First-principles data

Formula, Symmetry, System, Theory, Surface energy [J/m²]
rhombohedral V2Ti2CN3(11-20) surface, #166, slab thickness = 7.4 Å, r2SCAN, 2.8
tetragonal Zn4Cu4Ca(101) surface, #87, slab thickness = 11.4 Å, PET-MAD-S 1.6 (machine-learned potential), 1.3